According to r2SCAN+D3(BJ), the neutral point defect V_Hf (next to 3 S, 2 Se and 1 Te) in Hf₃S₂SeTe₃ [Cm] (27-atom cell, from the pure elements) (remark: doubtful: the cell, or its vacuum, may be too small for this result) has an energy of formation of 5.81 eV.
At the r²SCAN level, the neutral point defect Mo_W (next to 5 S and 1 Te) in WMoS₃Te [Pm] (24-atom cell, from the pure elements) (remark: doubtful: it includes the strain energy of another functional's geometry) shows an energy of formation of -0.33 eV.
At the HSE06 level, a neutral C-on-Si antisite (site 1 of 2) in MoSi2C3 [P63mc] (48-atom cell, from the pure elements) (remark: doubtful: it includes the strain energy of another functional's geometry) shows an energy of formation of 4.18 eV.
At the PBEsol level, the neutral point defect Ag_Te in Ag₂ZnSnS₂Te₂ [Fmm2] (32-atom cell, from the pure elements) shows an energy of formation of 1.36 eV.
According to HSE06, a neutral O interstitial in Ta3Bi2S6 [P63/mcm] (44-atom cell, from the pure elements) (remark: doubtful: it includes the strain energy of another functional's geometry) has an energy of formation of -0.88 eV.
At the MS-PBEl level, the neutral point defect V_Pu in cubic Laves phase PuRh₂ (24-atom cell, Pu-rich) (remark: doubtful: it includes the strain energy of another functional's geometry) shows an energy of formation of 3.27 eV.
According to r2SCAN+D3(BJ)-ATM, the neutral point defect Heᵢ in ZnInF₅ [C2/c] (28-atom cell, from the pure elements) (remark: doubtful: it includes the strain energy of another functional's geometry) has an energy of formation of 0.31 eV.
According to r²SCAN, the neutral point defect V_Ba (site 1 of 2) in Ba₃YHf₂O₉ [P-3m1] (30-atom cell, from the pure elements) has an energy of formation of 10.01 eV.